| crystal | functional | remark | electronic dielectric constant | static dielectric constant |
|---|---|---|---|---|
| Sr0.4Al0.3Si0.3Ox glass | r²SCAN+rVV10 | a learned potential made the glass | 2.70 | 8.72 |
| titanium tellurium oxide glass (Ti/(Ti+Te) = 0.22) | r²SCAN+rVV10 | a learned potential made the glass | 4.86 | 27.8 |